PdAuSn8 (space group C222)
functional: DFT-PBEsol
remark: without LO-TO splitting
highest zone-center phonon: 160 cm-1